PET-MAD-S 1.6 (machine-learned potential) run on tetragonal VIr3In2 (space group P4/mmm, no. 123), (101) facet, 8.4 Å thick film finished: surface energy = 2.04 J/m2